DFT results

With r2SCAN+rVV10, we obtain for CaSnSeS (Pmm2) a DOS at E$_{F}$ with SOC of 0.00 per eV per atom.